| Formula | Symmetry | Theory | Remark | Highest-frequency Γ mode without LO–TO splitting [cm⁻¹] |
|---|---|---|---|---|
| NiPtTi2Ge2 | No. 160 | CAM-B3LYP | without LO-TO splitting | 317 |